Computed values

Formula & Symmetry & Method & Result \\
\hline
In$_5$Sb$_4$Bi & Cm, no. 8 & PET-OMat-S (machine-learned potential) & bulk modulus 33 GPa \\
In$_6$Se$_5$S & Cm, no. 8 & PBE+D3(BJ) & energy of formation -0.50 eV per atom \\